At the DFT-HSE06 level, V_O with added F near the a-SiO<sub>2</sub>/a-InGaZnO<sub>4</sub> interface (3.1 Å into the amorphous InGaZnO4 from interface 2) (remark: one site in one model; a lower structure may be missing; not checked against measurements) shows a fluorine binding energy with respect to interstitial F 5.1 Å into amorphous InGaZnO<sub>4</sub> (positive = bound), Fermi level at the valence-band maximum of amorphous InGaZnO<sub>4</sub> of -0.62 eV and an E<sub>b</sub> (positive if bound) vs. interstitial F 5.1 Å into amorphous InGaZnO<sub>4</sub>, E<sub>F</sub> at mid-gap of amorphous InGaZnO<sub>4</sub> of 2.00 eV.